Calculated properties

According to DFT (r2SCAN), HfPt4Cu3 (No. 139) has an intensity reflection coefficient at 450 nm of 60 %, an intensity reflection coefficient at 550 nm of 53 %, an intensity reflection coefficient at 633 nm of 53 % and an intensity reflection coefficient at 650 nm of 52 %.